crystal; symmetry; system; functional; average volume per atom [Å³ per atom]
Al3CoTi2; R-3m; at 2 GPa; optB88-vdW; 14.5
WTa7; Cmmm; -; HSE06; 17.8